DFT results

Task: estimate the PET-OMat-S (machine-learned potential) result for a neutral Mg interstitial in C15 Mg2La (space group Fd-3m) (24-atom cell, La-rich).
Answer: defect formation energy 1.56 eV

Task: estimate the PBE result for a neutral Au-on-Na antisite in Na4MgAu (space group I422) (24-atom cell, from the pure elements) (remark: doubtful: it includes the strain energy of another functional's geometry).
Answer: defect formation energy -0.60 eV

Task: estimate the PET-OMat-S (machine-learned potential) result for a neutral hafnium-on-zirconium antisite (HfZr) in HfZrH4 (hafnium zirconium hydride) (space group C2/m) (24 atoms per supercell, pure elements as reference).
Answer: defect formation energy 0.28 eV

Task: estimate the LDA result for a neutral Sb vacancy (site 3 of 3) in BiSb3Te6 (space group P1) (30-atom cell, from the pure elements) (remark: doubtful: it includes the strain energy of another functional's geometry).
Answer: defect formation energy 1.80 eV

Q: What does PBEsol give for a neutral Mo-on-W antisite in WMoN2 (space group P63/mmc) (32-atom cell, from the pure elements)?
A: The defect formation energy is -0.58 eV.

Q: What does PET-OMat-S+D3(BJ) (machine-learned potential) give for a neutral sulfur-on-selenium antisite (SSe) (site 3 of 3) in In3GaSe3S (space group P3m1) (32 atoms per supercell, pure elements as reference)?
A: The defect formation energy is -0.26 eV.

Q: What does PET-OMat-S (machine-learned potential) give for a neutral fluorine vacancy (VF) in Ta2F (tantalum fluoride) (space group Fmmm) (36-atom cell, Ta-rich growth conditions)?
A: The defect formation energy is 2.35 eV.

Task: estimate the SevenNet-0 (machine-learned potential) result for a neutral sulfur vacancy (VS) (site 1 of 5) in HgZn5S5Te (space group P3m1) (36 atoms per supercell, pure elements as reference).
Answer: defect formation energy 3.85 eV

Task: estimate the PBEsol result for a neutral native carbon interstitial (C_i) in carbon (space group Fd-3m) (54 atoms per supercell, pure elements as reference) (remark: doubtful: it includes the strain energy of another functional's geometry).
Answer: defect formation energy 12.52 eV

Q: What does PBE+D3(BJ) give for a neutral F interstitial in W2SSe3 (space group P-6m2) (36-atom cell, from the pure elements)?
A: The defect formation energy is 1.26 eV.

Task: estimate the r²SCAN result for a neutral native nitrogen interstitial (N_i) in NbVN2 (niobium vanadium nitride) (space group Pmm2) (32 atoms per supercell, pure elements as reference).
Answer: defect formation energy 3.20 eV

Task: estimate the PBE result for a neutral calcium vacancy (VCa) in CaTaO3 (calcium tantalum oxide) (space group Pm-3m) (40 atoms per supercell, pure elements as reference) (remark: doubtful).
Answer: defect formation energy -0.16 eV